hexagonal BN, complex of a N-on-B antisite and O incorporated on the N sublattice, at the experimental lattice constant, q = -1, point group Cs by hybrid DFT (HSE06) => average O–B bond length over 2 bonds to the defect O 1.372 Å, average distance between the defect N atom and 2 neighboring N atoms 1.454 Å
monoclinic HfO2, Fe interstitial defect, q = +2, 2 unpaired e⁻, directional avg., excl. free-carrier scattering by PBEsol (partly with r2SCAN force constants) + T-matrix and Boltzmann transport (remark: the same calculation in r2SCAN missed its lab check on dopants that give free carriers; the defect's scattering is probably a little low; leaves out scattering by the defect's spin or reorientation; the host's anharmonic force constants fit less well than usual; sensitive to a small gap between the defect's levels) => lattice heat conductivity for 1 × 10¹⁷ defects per cubic centimetre at 300 K 13.1 W/(m·K), κ_lat(300 K) at a defect concentration of 1×10¹⁸ cm⁻³ 13.1 W/(m·K), kL (300 K, defect conc. 1e19 cm⁻³) 12.8 W/(m·K), phononic thermal conductivity at 300 K with 1 × 10²⁰ defects per cubic centimeter 10.9 W/(m·K), phonon thermal conductivity at 300 K and a defect density of 1 × 10²¹ cm⁻³ 5.97 W/(m·K)
surface reaction CNH2_ads → NH2_ads + C_ads at the Al-terminated (100) surface of NiAl by r2SCAN+rVV10//rev-vdW-DF2 (remark: the same calculation in rev-vdW-DF2 missed its lab check) => barrier height from the adsorbed reactant to the transition state 0.52 eV
Y/W co-substituted HfO2 (monoclinic, P21/c) with cation fractions of 12.5% and 6.25%, respectively, stress-free, Hf26Y4W2O64 SQS supercell, one configuration by r2SCAN+rVV10 => direction-averaged clamped-strain static permittivity 18.5, smallest eigenvalue of the static εr tensor at zero strain change 14.8, intermediate principal value of the clamped static dielectric tensor 19.5, greatest principal value of the static relative permittivity tensor at zero strain change 21.2
ClF3 on the clean wurtzite ZnO(10-10) surface, associative (non-dissociative) adsorption at 0.75 nm⁻² by r2SCAN+rVV10 (remark: at best metastable, as a reacted form is lower in r2SCAN+rVV10) => length of the shortest adsorbate-to-surface F-Zn bond 2.02 Å, length of the shortest adsorbate-to-surface Cl-O bond 1.89 Å, largest change in Cl-F bond length on adsorption 0.201 Å
3C-SiC (F-43m), Cu on Si's site, neutral, 3 unpaired electrons by HSE06 (partly with r2SCAN force constants) + T-matrix (remark: not checked against measurements; leaves out scattering by the defect's spin or reorientation; from a small supercell, whose images affect the defect strongly) => frequency of the lowest phonon-scattering resonance, sharp or broad, determined from scattering phase shifts 5.2 THz
the reaction TaF5* → TaF4* + F* on Al-terminated Al3Ta(110) precovered with 5.0 C2H5 per nm², 1.4 nm² cell by harmonic transition-state theory on r2SCAN+rVV10//rev-vdW-DF2 (remark: the same calculation in rev-vdW-DF2 missed its lab check on clean surfaces' barriers; the layer rearranges into a higher form than its reference, and a lower one may exist; may be too fast, as any rise to the separated fragments isn't counted) => log10 of the forward rate coefficient in s⁻¹ at 200 °C 10.4, log10 of the forward rate coefficient in s⁻¹ at 300 °C 10.8, log10 of the forward rate coefficient in s⁻¹ at 400 °C 11.0, common logarithm of the reaction probability per surface collision from the gas phase at 300 °C, layer blocking not included 0.0
clean NiSi(010) slab (Miller indices referred to the Pnma cell with b shortest), C atom (bonded to H, O and 2 C; one of 4 alike) of intact adsorbed Ti(OiPr)4, areal coverage of 0.44 per square nanometer by r2SCAN ΔSCF on r2SCAN+rVV10 geometries (remark: its lab check passed, but had no case like this; the thin slab distorts; the surface is metastable, as it has a lower form; partly dissociated, with a bond stretched by over 18%) => binding energy of the C 1s photoemission line (zero at the Fermi level, calibrated using one measured line) 286.70 eV
Mo(110), with half a layer of O in threefold hollows (2×1), then modified (added F: 7.2 per nm²), recoil ejection of MoO from the surface, kick along the outward normal to the group MoO as a whole with ligands that it shared with its neighbours, which has 10 Mo-Mo, 1 Mo-F, 1 Mo-O and 2 O-Mo bonds to the surface and whose Mo lies 1.42 Å below the highest atom, 1.12 nm² cell at 0 K by PBEsol on r2SCAN geometries (remark: the same calculation in r2SCAN missed its lab check on differences between elements' cohesive energies) => neutral MoO removal energy at frozen geometry 12.07 eV
amorphous In-Ga-Zn oxide (In:Ga:Zn = 2:3:1), O atom (bonded to 2 In, 1 Ga and 1 Zn at 1.82 to 2.47 Å), defect-free, quenched sample 6 by HSE06 on r2SCAN geometries (remark: such values missed their lab check; a learned potential made the glass; the sign means little, as η is near 1) => C_Q(¹⁷O) 2.94 MHz
CH3CHCH2(a) → CH2CHCH2(a) + H(a) on TiN(100)-N/Ti by rev-vdW-DF2 => transition-state C–H bond length for the bond being broken 1.49 Å, absolute value of the transition-state imaginary frequency, frozen slab 1186 cm^-1, transition-state net Bader charge of the adsorbate -0.16 e, ZPE correction to the forward barrier -0.13 eV
outward diffusion of fluorine at the Ru/Si-terminated CsCl-type RuSi(110) surface, F coverage 9.6 atoms/nm² (7 per cell), most weakly bound atom moving from its most stable subsurface site (depth ≤ 2.15 Å) to its most stable surface site, the rest staying adsorbed by RPBE on rescaled rev-vdW-DF2 geometries (remark: not checked against measurements; a host atom moved far off its site; metastable, as a structure with a displaced host atom lies over 1 eV lower; the saddle leads to a state with a displaced host atom; not the effective barrier, as the route passes a lower minimum that would trap the atom) => energy of the saddle point relative to the starting site, without zero-point energy 0.16 eV
the reaction Pt(CO)* → Pt* + CO* on Si-terminated PtSi(011) (axes b < a < c) precovered with 15.8 Si per nm², 1.58 nm² cell by rev-vdW-DF2 (remark: this method puts whole depositions too far uphill; the surface itself rearranges; the search may have missed a lower arrangement of the layer) => ΔE of reaction with adsorbates at infinite separation 0.54 eV
zinc-blende AsGa (F-43m), N interstitial defect, spin magnetic moments of 1 and 0 μB in charge states 0 and -1, respectively by hybrid DFT (HSE06) => acceptor level (0/-) above Ev 0.92 eV, acceptor level (0/-) below Ec 0.43 eV
Cu_i point defect near the interface of a-Al2O3 on a-InGaZnO4, 1.2 Å into the amorphous InGaZnO4 from interface 1, bonded to 4 O at charge +3, bonded to 3 O at charge +1, Fermi level at the VBM of amorphous InGaZnO4, against fcc Cu by HISS (remark: one site in one model; not converged with the cell's size; a hybrid's energy for a metal is a doubtful reference; not checked against measurements) => ΔHf (q = +3) -5.05 eV
baddeleyite (O2Zr), complex of N incorporated on the O sublattice and Nb incorporated on the Zr sublattice, charge +1, spin 1/2, on the O site with 3 Zr at a mean 2.09 Å, about C1 symmetry, nucleus: O with 3 Zr at 2.06 to 2.15 Å, 2.82 Å from the atom with the most spin by PBEsol on HSE06 geometries (remark: this charge is never the stable one) => ¹⁷O hyperfine coupling (Axx + Ayy + Azz)/3 -4.04 MHz, ¹⁷O anisotropic HFCC A_aniso (A∥ = A_iso + 2A_aniso) -5.23 MHz, ¹⁷O NQCC 0.73 MHz, net unpaired spin inside the atomic Voronoi polyhedron 0.033 electrons
zircon-type HfO4Si, complex of P incorporated on the Si sublattice and the Si vacancy, charge 0, spin 1/2, about C1 symmetry, nucleus: O with 1 O at 1.31 Å, part of the defect and with the most spin by r2SCAN on HSE06 geometries (remark: in a test radical the isotropic part was over 25% off the all-electron value) => ¹⁷O hyperfine coupling (Axx + Ayy + Azz)/3 -97.8 MHz, ¹⁷O anisotropic HFCC A_aniso (A∥ = A_iso + 2A_aniso) -114 MHz
bixbyite In2O3, complex of Al incorporated on the In sublattice and Zn incorporated on the In sublattice, charge 0, spin 1/2, on the In site with 6 O at a mean 2.18 Å and the In site with 6 O at a mean 2.19 Å, about C1 symmetry, nucleus: In with 6 O at 2.12 to 2.24 Å, 2.24 Å from the atom with the most spin by PBEsol on HSE06 geometries (remark: a lower, rearranged state exists) => quadrupolar coupling constant CQ of ¹¹⁵In -141 MHz, net unpaired spin inside the atomic Voronoi polyhedron -0.006 electrons
otherwise clean (10-10)-oriented AlN surface, reaction Al(CH3)3(g) + NH2* → NH(Al(CH3)2)* + CH4(g) (exchange with a surface group; the two bonds swap partners) at a surface Al atom, N-H at a neighbouring site, 1.23 nm² periodic surface cell by transition-state theory on RPBE//r2SCAN+rVV10 (remark: not checked against measurements) => log rate (base 10, s⁻¹ per free site) with the gas at 1 Torr as the initial state, at 1100 °C -2.7, log rate (base 10, s⁻¹ per free site) with the gas at 1 Torr as the initial state, at 1350 °C -2.4, log rate (base 10, s⁻¹ per free site) with the gas at 1 Torr as the initial state, at 1600 °C -2.1, log₁₀ of the first-order rate constant for reaction from the adsorbed state, in s⁻¹, at 1100 °C 8.2, log₁₀ of the first-order rate constant for reaction from the adsorbed state, in s⁻¹, at 1350 °C 9.0, log₁₀ of the first-order rate constant for reaction from the adsorbed state, in s⁻¹, at 1600 °C 9.6
clean bixbyite Sc2O3(111), ligand transfer O* + SF4 → O-SF3* + F*, which hands F to a top Sc atom (originally bonded to 5 O), surface unit cell of 1.67 nm² by r2SCAN+rVV10 => atomic charge of the reacting Sc atom at the transition state from Bader analysis 2.10 e, atomic charge of the reacting O atom at the transition state from Bader analysis -1.26 e, atomic charge of the reacting S atom at the transition state from Bader analysis 2.34 e, atomic charge of the reacting F atom at the transition state from Bader analysis -0.72 e
amorphous-phase HfOF2, reaction Hf(NMe2)* + F* + Ga(NMe2)3(g) → Hf(NMe2)2* + GaF(NMe2)2(g) at a top Hf atom (originally bonded to 6 F), surface unit cell of 1.39 nm² by r2SCAN+rVV10 (remark: not checked against measurements; one site of one small amorphous model) => ligand-uptake reaction energy -0.13 eV
WF6* → WF5* + F* on Cl-precovered, Si-terminated tetragonal WSi2(112) (6.4 Cl/nm²), 1.24 nm² surface supercell by harmonic transition-state theory on RPBE//rev-vdW-DF2 (remark: the surface itself rearranges; the layer has a lower arrangement that the search missed; may include a further rebuilding of the surface; may be too fast, as any rise to the separated fragments isn't counted; the reactant is unbound in this method, so this means little) => log10 of the forward rate coefficient in s⁻¹ at 200 °C 5.5, log10 of the forward rate coefficient in s⁻¹ at 300 °C 6.7, log10 of the forward rate coefficient in s⁻¹ at 400 °C 7.5
HfO2/GaAs(110) with As_Ga near the interface, GaAs side of interface 2, 4.9 Å in, lower GaAs (110) face against HfO2, 4 As first neighbours by TASK (remark: one site in one model; the same calculation in HSE06 missed its lab check) => U_eff (q = +1) 0.41 eV, U_eff (q = 0) 0.85 eV, U_eff (q = -1) -0.53 eV
HfZrO4 (Pc), Mg on Hf's site next to W on Hf's site, polar orthorhombic phase, Hf and Zr in alternate (001) planes, charge 0, atom: W with 7 O at 1.79 to 2.22 Å, part of the defect by r2SCAN ΔSCF (remark: such values missed their lab check, which had only other elements) => W 4f binding energy minus that of tungsten substituting for hafnium in charge state +2 -0.38 eV, initial-state contribution to the W 4f core-level shift relative to substitutional W on the Hf site in charge state +2 -0.43 eV, final-state screening term in ΔEB(W 4f) relative to W_Hf(q = +2) 0.05 eV